Calculated properties

## CdSiH₆ in R-3
MS2 results
V/N: 9.4 Å³ per atom